Simulation summary

compound & space group & case & measured & theory & result \\
\hline
15R-SiC & R3m & Sn substituting for Si (site 3 of 5), 1 in 20 & undoped SiC (15R, R3m): band gap 2.9 eV (300 K) & PBE0 & theoretical largest energy gap near the Fermi level 3.419 eV; theoretical highest occupied to lowest unoccupied eigenvalue gap 3.419 eV \\
TaVB4 & P6/mmm & - & - & r²SCAN & volume per atom 8 Å^3/atom \\
Cd$_{2}$SnSiAs$_{4}$ & I-42m & gallium substitutional on cadmium (GaCd), 1/8 substitution & - & optB88-vdW & average DOS within approximately ±0.4 eV of the Fermi level 0.147 states/eV per atom \\
Si3Ge2Sn & Cm & (010) surface, 8.0 Å film, hydrogen-capped & - & r²SCAN & ionization potential (IP) 4.7 eV \\